DFT results

Calculations on MoGaO4 in I41md, #109 with PET-OMat-S (machine-learned potential) (remark: without LO-TO splitting) yield a highest phonon wavenumber at q = 0 (without LO–TO splitting) of 771 1/cm.
Calculations on TaIrGe in Pnma, #62 with PET-OMat-S (machine-learned potential) yield an isotropic shear modulus μ (Hill approximation) of 73.97 GPa, an E_VRH of 200.3 GPa, a highest Γ-point phonon frequency of the simulation cell of 280.1 1/cm, a νH of 0.354, a longitudinal wave speed cL in a polycrystal of 4.574 km s⁻¹ and an aggregate shear-wave velocity VS of 2.175 km s⁻¹.
With DFT (r2SCAN), we obtain for the (100) face of Fr2Na3Br5 in C2/m, #12 (thickness t = 13.2 Å) a surface formation energy of 0.22 J/m².
Calculations on PtGe2 in Pnnm, #58 with hybrid DFT (HSE06) (remark: doubtful: it includes the strain energy of another functional's geometry) yield a ΔEf of -0.41 eV atom⁻¹.
Calculations on the (110) face of Ba5AuAg4 in P4/mmm, #123 (thickness t = 8.5 Å) with DFT (r2SCAN) yield a computed VBM–CBM gap of 0.00 eV.
With DD-r2SCANH, we obtain for spinel ZnGa2O4 in Fd-3m a computed largest eigenvalue gap in the neighborhood of the Fermi level of 5.675 eV and a computed energy gap between occupied and unoccupied states of 5.675 eV.
With DFT (r2SCAN), we obtain for TiCr2O6 in P-31m, #162 a ρ of 4.733 g/cm3, an avg. NN distance rNN of 1.914 angstrom, a lattice parameter a of 4.818 angstrom, a unit-cell parameter c of 4.326 angstrom and an average nearest-neighbor distance around Cr (CN = 6) of 1.907 angstrom.
With hybrid DFT (HSE06), we obtain for the (11-20) face of Hf3NbN4 in R-3m, #166 (thickness t = 4.7 Å) a computed VBM–CBM gap of 0.00 eV.
With rVV10, we obtain for manganese at the silicon position in 1T-SiTe2 (substituted fraction x = 1/9) (remark: doubtful) an average DOS within approximately ±0.4 eV of the Fermi level of 0.501 states/eV per atom and a total spin moment ms of the cell of 2.541 μB.
With PET-OMat-S (machine-learned potential), we obtain for gold at the ruthenium position in Sc4RuZnGa2 in R-3m, #166 (substituted fraction x = 1/4) a ΔE_sub of -0.42 eV.
Calculations on bismuth at the silicon position in orthorhombic SiS2 (substituted fraction x = 1/16) with BEEF-vdW yield a computed largest eigenvalue gap in the neighborhood of the Fermi level of 2.388 eV and a computed energy gap between occupied and unoccupied states of 0.221 eV.
With PET-MAD-S 1.6 (machine-learned potential), we obtain for Y3Cu3PdGa4 in Imm2, #44 an isotropic shear modulus μ (Hill approximation) of 44.74 GPa, an E_VRH of 114.9 GPa, a highest Γ-point phonon frequency of the simulation cell of 227.5 1/cm, an enthalpy of mixing ΔH_mix from the Immm end members Y3Pd4Ga4 and Y3Cu4Ga4 of -5.471 meV/atom, a νH of 0.284 and a longitudinal wave speed cL in a polycrystal of 4.587 km s⁻¹.
With optPBE-vdW, we obtain for the (110) surface of Hf3Ru2Ni in P4/mmm (6.8 Å film) (remark: doubtful: it includes the strain energy of another functional's geometry) a surface formation energy of 2.06 J/m².
With DFT (LDA), we obtain for a neutral vacancy on the tantalum sublattice (next to 6 Ir, 5 Si, 2 Ta and 2 Zr) in ZrTa3Ir4Si4 in Pm, #6 (relative to the pure elements, supercell of 24 atoms) (remark: doubtful: it includes the strain energy of another functional's geometry) a formation energy E_f of 3.17 eV.
Calculations on the (100) face of TaNb2Mo5 in I4/mmm, #139 (thickness t = 4.5 Å) with r2SCAN+SOC yield a work function φ of 4.46 eV.
With DFT (r2SCAN), we obtain for a neutral vacancy on the oxygen sublattice (5-fold site) in GdAlO3 in Imma, #74 (relative to the pure elements, supercell of 40 atoms) a formation energy E_f of 6.90 eV.
Calculations on indium at the thallium position in PdTl2F6 in P-3m1, #164 (substituted fraction x = 1/6) with hybrid DFT (HSE06) yield a lattice parameter a of 6.016 angstrom and a volume change per atom of 0.302 %.
With PBEsol+DMFT, we obtain for MnPd2O6 in P-31m, #162 a computed VBM–CBM gap of 1.53 eV.
With hybrid DFT (HSE06), we obtain for LaSnO in P4/nmm a computed VBM–CBM gap of 0.00 eV.
With BEEF-vdW, we obtain for Pd substituting for Au in NiAu3As8 in R-3 (16.7% Pd) an average DOS within approximately ±0.4 eV of the Fermi level of 0.403 states/eV per atom.
Calculations on Ga3SiCPN2 in Pm with DFT (r2SCAN) yield a ρ of 4.947 g/cm3, an avg. NN distance rNN of 1.956 angstrom, a lattice parameter a of 5.407 angstrom, a b of 3.314 angstrom, a unit-cell parameter c of 5.774 angstrom and an interaxial angle β in the conventional cell of 90.71 deg.
With optB88-vdW, we obtain for Mo2Ir5Pt in Amm2, #38 an average DOS within approximately ±0.4 eV of the Fermi level of 0.769 states/eV per atom.
With DFT (PBEsol), we obtain for the (100) surface of YFe2BSi in I4mm (3.7 Å film) a work function φ of 3.70 eV.
Calculations on SrSnO2 in Pmmn, #59 with DFT (LDA) yield a ΔEf of -2.30 eV atom⁻¹.